Relaxed structures from a DFT study of these cases:
- cleavage on the (110) plane of ZrN (Fm-3m)
- the (110) surface of ZrN (Fm-3m)

They can include metastable forms, forms that only their symmetry keeps from distorting, and reference structures, such as a clean host or a free molecule. Many lattices were held, and may come from another functional. Learned potentials proposed many of the starting structures, and made any amorphous part.

A slab (10 N and 10 Zr atoms), relaxed in r2SCAN with the first 4 atoms held:
20
Lattice="3.2428 0 0 0 4.5861 0 0 0 27.1" pbc="T T F"
Zr 0 0 12.736
N 0 2.293 12.736
N 1.621 0 14.357
Zr 1.621 2.293 14.357
N 0 2.293 6.35
Zr 0 0 6.377
N 1.621 0 7.829
Zr 1.621 2.293 7.777
Zr 0 0 9.461
N 0 2.293 9.506
N 1.621 0 11.101
Zr 1.621 2.293 11.131
Zr 0 0 15.962
N 0 2.293 15.992
N 1.621 0 17.587
Zr 1.621 2.293 17.632
Zr 0 0 19.316
N 0 2.293 19.263
N 1.621 0 20.743
Zr 1.621 2.293 20.715

A slab (10 N and 10 Zr atoms, net moment 1.5 μB), relaxed in r2SCAN with the first 4 atoms held:
20
Lattice="3.2428 0 0 0 4.5861 0 0 0 27.1" pbc="T T F"
N 0.001 2.292 12.736
Zr 0.001 4.585 12.736
Zr 1.622 2.292 14.357
N 1.622 4.585 14.357
Zr 3.239 4.585 6.308
N 3.24 2.298 6.386
N 1.619 0.002 7.815
Zr 1.618 2.294 7.781
Zr 3.242 0.001 9.459
N 3.242 2.293 9.502
N 1.621 0.001 11.104
Zr 1.622 2.293 11.121
N 0.001 2.291 15.989
Zr 0 4.584 15.972
Zr 1.623 2.29 17.635
N 1.624 4.584 17.592
N 0.004 2.289 19.278
Zr 0.005 4.583 19.312
N 1.625 4.579 20.708
Zr 1.626 2.292 20.785

A slab (20 N and 20 Zr atoms, net moment 2.7 μB), relaxed in r2SCAN with the first 8 atoms held:
40
Lattice="0 4.5861 0 -6.4857 0 0 0 0 27.1" pbc="T T F"
Zr -3.243 0 12.736
Zr 0 0 12.736
N -3.243 2.293 12.736
N 0 2.293 12.736
N -4.864 0 14.357
N -1.621 0 14.357
Zr -4.864 2.293 14.357
Zr -1.621 2.293 14.357
Zr -3.243 0 6.306
Zr 0 0 6.306
N -3.243 2.293 6.384
N 0 2.293 6.384
N -4.864 0 7.819
N -1.621 0 7.819
Zr -4.864 2.293 7.776
Zr -1.621 2.293 7.776
Zr -3.243 0 9.459
Zr 0 0 9.459
N -3.243 2.293 9.501
N 0 2.293 9.501
N -4.864 0 11.1
N -1.621 0 11.1
Zr -4.864 2.293 11.125
Zr -1.621 2.293 11.125
Zr -3.243 0 15.968
Zr 0 0 15.968
N -3.243 2.293 15.993
N 0 2.293 15.993
N -4.864 0 17.592
N -1.621 0 17.592
Zr -4.864 2.293 17.634
Zr -1.621 2.293 17.634
Zr -3.243 0 19.316
Zr 0 0 19.316
N -3.243 2.293 19.274
N 0 2.293 19.274
N -4.864 0 20.709
N -1.621 0 20.709
Zr -4.864 2.293 20.787
Zr -1.621 2.293 20.787

A slab (20 N and 20 Zr atoms), relaxed in r2SCAN with the first 12 atoms held:
40
Lattice="0 4.5861 0 -6.4857 0 0 0 0 28.7" pbc="T T F"
Zr -3.243 0 12.736
Zr 0 0 12.736
N -3.243 2.293 12.736
N 0 2.293 12.736
N -4.865 0 14.357
N -1.622 0 14.357
Zr -4.865 2.293 14.357
Zr -1.622 2.293 14.357
Zr -3.243 0 15.978
Zr 0 0 15.978
N -3.243 2.293 15.978
N 0 2.293 15.978
N -3.243 2.293 6.349
Zr -3.243 0 6.484
N -4.8 0 7.852
N -1.686 0 7.852
Zr -4.804 2.293 7.906
Zr -1.682 2.293 7.906
Zr 0 0 9.352
N -3.243 2.293 9.484
N 0 2.293 9.513
Zr -3.243 0 9.588
N -4.906 0 11.107
N -1.58 0 11.107
Zr -4.875 2.293 11.115
Zr -1.612 2.293 11.115
N -4.906 0 17.607
N -1.58 0 17.607
Zr -4.875 2.293 17.599
Zr -1.612 2.293 17.599
Zr -3.243 0 19.126
N -3.243 2.293 19.23
N 0 2.293 19.201
Zr 0 0 19.362
Zr -4.804 2.293 20.808
Zr -1.682 2.293 20.808
N -4.8 0 20.862
N -1.686 0 20.862
Zr -3.243 0 22.23
N -3.243 2.293 22.365

A slab (20 N and 20 Zr atoms, net moment 3 μB), relaxed in r2SCAN with the first 8 atoms held:
40
Lattice="3.2428 -4.5861 0 3.2428 4.5861 0 0 0 27.1" pbc="T T F"
N 3.243 -2.293 12.736
Zr 0 0 12.736
Zr 3.243 0 12.736
N 3.243 2.293 12.736
Zr 1.621 -2.293 14.357
N 1.621 0 14.357
N 4.864 0 14.357
Zr 1.621 2.293 14.357
Zr 0 0 6.308
Zr 3.243 0 6.308
N 3.243 -2.293 6.385
N 3.243 2.293 6.385
Zr 1.621 -2.293 7.781
N 1.621 0 7.816
N 4.864 0 7.816
Zr 1.621 2.293 7.781
N 3.243 -2.293 9.502
Zr 0 0 9.459
Zr 3.243 0 9.459
N 3.243 2.293 9.502
Zr 1.621 -2.293 11.12
N 1.621 0 11.105
N 4.864 0 11.105
Zr 1.621 2.293 11.12
N 3.243 -2.293 15.988
Zr 0 0 15.972
Zr 3.243 0 15.972
N 3.243 2.293 15.988
Zr 1.621 -2.293 17.634
N 1.621 0 17.591
N 4.864 0 17.591
Zr 1.621 2.293 17.634
N 3.243 -2.293 19.277
Zr 0 0 19.312
Zr 3.243 0 19.312
N 3.243 2.293 19.277
N 1.621 0 20.708
N 4.864 0 20.708
Zr 1.621 -2.293 20.784
Zr 1.621 2.293 20.784

A slab (20 N and 20 Zr atoms), relaxed in r2SCAN with the first 12 atoms held:
40
Lattice="3.2428 -4.5861 0 3.2428 4.5861 0 0 0 28.7" pbc="T T F"
N 3.243 -2.293 12.735
Zr 0 0 12.735
Zr 3.243 0 12.735
N 3.243 2.293 12.735
Zr 1.622 -2.293 14.357
N 1.622 0 14.357
N 4.864 0 14.357
Zr 1.622 2.293 14.357
N 3.243 -2.293 15.978
Zr 0 0 15.978
Zr 3.243 0 15.978
N 3.243 2.293 15.978
N 3.243 2.573 6.45
Zr 3.243 4.559 6.457
N 1.545 -0.002 7.857
N 4.941 -0.002 7.857
Zr 1.682 2.317 7.868
Zr 4.804 2.317 7.868
Zr 3.243 -0.016 9.414
N 3.243 -2.289 9.484
N 3.243 2.264 9.474
Zr 3.243 -4.575 9.572
N 1.649 0.001 11.123
N 4.837 0.001 11.123
Zr 1.621 2.289 11.101
Zr 4.865 2.289 11.101
N 1.594 0.001 17.591
N 4.892 0.001 17.591
Zr 1.622 2.289 17.612
Zr 4.864 2.289 17.612
Zr 3.243 0.012 19.141
N 3.243 -2.322 19.239
N 3.243 2.297 19.229
Zr 3.243 4.57 19.299
Zr 1.682 -2.269 20.846
Zr 4.804 -2.269 20.846
N 1.698 -0.002 20.857
N 4.787 -0.002 20.857
N 3.243 -2.013 22.263
Zr 3.243 -0.027 22.257

A slab (20 N and 20 Zr atoms, net moment 0.9 μB), relaxed in r2SCAN with the first 12 atoms held:
40
Lattice="0 4.5861 0 -6.4857 0 0 0 0 28.7" pbc="T T F"
Zr -3.243 0 12.736
Zr 0 0 12.736
N -3.243 2.293 12.736
N 0 2.293 12.736
N -4.865 0 14.357
N -1.622 0 14.357
Zr -4.865 2.293 14.357
Zr -1.622 2.293 14.357
Zr -3.243 0 15.978
Zr 0 0 15.978
N -3.243 2.293 15.978
N 0 2.293 15.978
N -3.243 2.293 6.354
Zr -3.243 0 6.488
N -4.802 0 7.858
N -1.684 0 7.858
Zr -4.813 2.293 7.895
Zr -1.673 2.293 7.895
Zr 0 0 9.367
N -3.243 2.293 9.483
N 0 2.293 9.506
Zr -3.243 0 9.586
N -4.903 0 11.111
N -1.583 0 11.111
Zr -4.872 2.293 11.118
Zr -1.614 2.293 11.118
N -4.903 0 17.603
N -1.583 0 17.603
Zr -4.872 2.293 17.596
Zr -1.614 2.293 17.596
Zr -3.243 0 19.128
N -3.243 2.293 19.231
N 0 2.293 19.208
Zr 0 0 19.347
Zr -4.813 2.293 20.819
Zr -1.673 2.293 20.819
N -4.802 0 20.856
N -1.684 0 20.856
Zr -3.243 0 22.226
N -3.243 2.293 22.36
